DFT results

- Cs2Zn3GeAs4 [C222]: PET-OMat-S (machine-learned potential) incompressibility 27 GPa
- Sb4SeTe5 [P1]: PBE+D3(BJ) (remark: doubtful: it relaxed to a cell whose proportions differ from the given one's by over 8%) incompressibility 40 GPa
- LuVCd [Fmm2]: MACE-MPA-0 (machine-learned potential) (remark: doubtful: it relaxed to a cell whose proportions differ from the given one's by over 8%) incompressibility 68 GPa
- SiGe11 [P3m1]: GFN1-xTB (tight binding) incompressibility 70 GPa
- VNbN2 [Pmm2]: r²SCAN incompressibility 332 GPa
- Fe2MnPtNi4 [Pmm2]: PET-OMat-S (machine-learned potential) (remark: not the ground state) incompressibility 155 GPa
- Ag3Sb [Pm-3m]: GGA-PBEsol incompressibility 102 GPa
- PtCo2NiSi4 [Pm]: PET-OMat-S (machine-learned potential) incompressibility 179 GPa
- Hf4AuCuAl6 [C2/m]: MACE-MPA-0 (machine-learned potential) incompressibility 144 GPa
- Cd4Be3SeTe6 [Cm]: PET-MAD-S 1.6 (machine-learned potential) incompressibility 45 GPa
- Mg2PI [R3m], with the lattice vectors of Mg2PBr: SevenNet-l3i5+D3(BJ) (machine-learned potential) incompressibility 48 GPa
- Al2InBSb4 [P3m1]: PET-OMAD-S (machine-learned potential) incompressibility 54 GPa
- rock salt ZrN: GGA-PBEsol incompressibility 266 GPa [experiment: bulk modulus = 248 GPa]
- AlLa3Ge [Pm-3m]: PET-OMat-S (machine-learned potential) incompressibility 35 GPa
- Cd4N [Pm-3m]: GGA-PBEsol incompressibility 74 GPa
- HfPtS2Se2 [Pm]: PBE+D3(BJ) incompressibility 42 GPa